First-principles data

With r²SCAN, we obtain for ordered Mg0.4Hg0.6Te0.3S0.5Se0.2 (C2, #5) an orientationally averaged effective hole mass (harmonic average) of 0.300 mₑ and an E_mix (ref. Mg2Hg3S4Se and Mg2Hg3Te4Se, both I-4m2) of 26.46 meV atom⁻¹.
Calculations on Cs2MgI4 (I4/mmm) with PBEsol (remark: doubtful: two programs disagree under PBEsol) yield an orientationally averaged effective hole mass (harmonic average) of 1.111 mₑ.